DFT results

DFT-r2SCAN run on SiPN₃ (Pna2₁) finished: theoretical band gap = 4.9 eV